formula, space group, case, method, remark, substitution energy [eV]
BaCu2As2, I4/mmm, "Ni substituting for Cu, 1 in 10", PET-OMat-S (machine-learned potential), -, -0.29
CrO3, Ama2, "nitrogen at the oxygen position (site 2 of 3), on 1 of 24 sublattice sites", DFT (LDA), doubtful: it includes the strain energy of another functional's geometry, 4.22
ThB6, Pm-3m, "lanthanum at the thorium position, on 1 of 4 sublattice sites", LAK, doubtful: it includes the strain energy of another functional's geometry, -0.62
A-type La2O3, -, "fluorine at the oxygen position (6-fold site), (0001)-oriented, in-plane biaxial strain of +1%, 1 of 18 sites doped", SevenNet-l3i5 (machine-learned potential), -, -0.43
VTaO5, Pnma, "tin at the tantalum position, on 1 of 4 sublattice sites", WC, doubtful: it includes the strain energy of another functional's geometry, 7.51
TaScO4, I41md, "titanium at the tantalum position, on 1 of 6 sublattice sites", DFT-PBEsol, -, 2.04
MoWS4, P-6m2, "niobium at the tungsten position, on 1 of 4 sublattice sites", PET-OMAD-S+D3(BJ) (machine-learned potential), -, -0.86
SnSiO4, P-421m, "gallium at the tin position, on 1 of 4 sublattice sites", DFT-PBEsol, -, 0.63